Calculated properties

Within transition-state theory on r2SCAN+rVV10 (no better than guessing on published processes), the initial uptake of trimethylgallium with no inhibitor on bare Mo(110) versus amorphous HfO2 with 6.7 OH per nm² (precursor at 10 Pa) (remark: this method missed its lab check on sticking probabilities; first steps on ideal surfaces, not a film's selectivity; one patch of a glass that a learned potential made; this approach missed its lab check on selectivity; uptake on Mo(110) may be too high) is found to have a decadic logarithm of the uptake rate ratio r(Mo(110))/r(HfO₂) at 150 °C of 0.0, a decadic logarithm of the uptake rate ratio r(Mo(110))/r(HfO₂) at 250 °C of 0.2 and a decadic logarithm of the uptake rate ratio r(Mo(110))/r(HfO₂) at 350 °C of 0.8.
Within r2SCAN with spin–orbit coupling + Boltzmann transport with a constant mean free path, In₂PdLi (No. 225) (r2SCAN lattice parameters and atomic positions) (remark: the same calculation in r2SCAN missed its lab check) is found to have an ordinary R_H (295 K, B → 0) of 1.89 ×10⁻¹⁰ m³/C.
Within r2SCAN+rVV10, layered hexagonal AlN doped with 41.7 cat% In, held flat (σ = 0, single SQS configuration, Al₂₈In₂₀N₄₈) is found to have an effective coordination number of aluminum of 4.1, a mean bond length at Al sites of 1.960 angstrom, an effective coordination number of indium of 4.4, a mean bond length at In sites of 2.162 angstrom, an effective coordination number of nitrogen of 4.0 and a mean bond length at N sites of 2.023 angstrom.
Within ωB97M(2)//PBE0-D3(BJ), the gas-phase reaction Nb(OEt)5 + NH3 → Nb(NH2)(OEt)4 + EtOH (remark: not checked against measurements; the saddle lies below the separated products; the barrier from the reactants' complex may be much higher) is found to have an enthalpy of activation, ΔH‡, at T = 298 K for a single step, with separated reactants as the zero of enthalpy of 19.5 kJ mol⁻¹.
Within r2SCAN+rVV10, the etch step (*Ge)2GeCl2 + HCl(g) → (*Ge)GeCl3 + *GeH (HCl breaking the Ge-Ge back bond; once the site has reacted with 1 HCl) on (111) surface of germanium with one Cl atop every top-layer Ge atom (simulation cell with a 1.25 nm² cross-section parallel to the surface) (remark: this method missed its lab check on barriers; a barrierless path may exist; a higher saddle may lie on the way; includes the strain of a crowded layer; other bonds change too; the saddle covers only a later part of the step) is found to have an activation barrier relative to the adsorbed state of 1.31 eV, an energy of the TS referenced to the separated reactants of 1.15 eV and an effective barrier, defined as the largest rise from any state to a later state of 1.31 eV.
the gas-phase dissociation SiCl3(SH)⁻ → SiCl3 + SH⁻ was studied in ωB97M-V//ωB97X-D3(BJ) (remark: not checked against measurements), where its fragmentation energy at 0 K equals 2.21 eV.
a T-phase (P42/nmc) ZrO₂ (001) film with 4 layers of metal ions and vacuum on both sides (lattice allowed to relax in the film plane, areas evaluated as cut, nothing adsorbed, axes of the 3.6 × 3.6 × 5.2 Å cell) was studied in LDA on r2SCAN+rVV10 geometries (remark: not checked against measurements; the film left that phase as it relaxed, and what it became depends on the search), where its slab energy in excess of the bulk crystal divided by the total area of both surfaces equals 1.170 J m⁻², its energy measured from that of the bulk P21/c monoclinic structure equals 526.7 meV per cation and its magnitude of the vacuum-level step across the film equals 0.00 eV.
Mo(c-CCHCHCHCHCH)(C₆H₆)* → Mo(C₆H₆)* + c-CCHCHCHCHCH* on Mo(321) was studied in r2SCAN+rVV10//rev-vdW-DF2 (remark: the same calculation in rev-vdW-DF2 missed its lab check; the barrier may be too low, as DFT didn't follow the whole path; the barrier may be far too high, as the path may not begin at the reactant's lowest pose), where its activation energy (E_a) relative to the adsorbed reactant state equals 0.74 eV.
Within r2SCAN-D4//ωB97X-D3(BJ), the gas-phase dissociative ionization e⁻ + SbH2(iPr) → SbH(iPr)⁺ (rearranged) + H + 2 e⁻ (remark: not checked against measurements) is found to have a reaction threshold energy from thermochemistry at 0 K of 10.37 eV.
Within LC-ωPBE-D3(BJ)/SMD//B3LYP-D4, the aqueous cleavage of the Si-N bond of Si(NH2)3-NH2 (a cluster model of silicon nitride) by OH⁻ (3 further explicit waters, etchant at 1 mol/L, associative path) (remark: this method missed its lab check; in ωB97M-V/SMD it lies below a neighboring minimum, so is no barrier from that side) is found to have a TS3 free energy vs. free reactants (H transfer with Si-N bond rupture, 25 °C) of 35.0 kJ mol⁻¹.
Within r2SCAN+rVV10, the reaction Mo(C6H6)2 → C12H11Mo* + H* (by C-H scission) at a full inhibitor layer of acetylacetone (enol) (bound by Hacac → C5H7O2* + ½ H2; 2.7 per nm²), less one molecule per cell, on bare W(110) (1.48 nm² cell) (remark: a spectator ligand has slipped on or left its metal; other bonds change too) is found to have a d(C–H) of the reacting pair at the TS of 1.54 angstrom, a d(H–W) of the reacting pair at the TS of 1.84 angstrom and a d(C–W) of the reacting pair at the TS of 2.09 angstrom.
An O atom (bonded to 3 In and 1 Zn; to 2 In and 1 Zn without the defect; 2.46 Å from the defect) at interstitial H (charge -1; as H on metal; nearest metals In at 1.9 Å, In at 2.0 Å, Ga at 2.8 Å, Ga at 3.0 Å and In at 3.1 Å) in amorphous In-Ga-Zn oxide (In:Ga:Zn = 10:1:1) was studied in r²SCAN (remark: such values missed their lab check; a learned potential made the glass; usually not the lowest form at this charge), where its ¹⁷O C_Q equals -3.38 MHz and its electric field gradient asymmetry parameter equals 0.27.